DFT results

## RuNiAl2 (Fm-3m)
PBEsol results
C44: 124.0 GPa
orientationally averaged unscreened plasma frequency: 4.943 eV
bulk resistivity × MFP, directional mean: 12.59 10⁻¹⁶ Ω m²
ν (Hill average): 0.296
polycrystalline longitudinal elastic wave velocity v_l: 6.699 km/s
polycrystalline transverse sound velocity: 3.607 km/s